(101) Nb4CoSi surface in No. 124, terminated by 2 Nb, with CoSi beneath
functional: r²SCAN
γ_surf: 2.59 J/m^2

(100) cristobalite-type BAsO4 surface, O-terminated, with O beneath
functional: r²SCAN
γ_surf: 0.66 J/m^2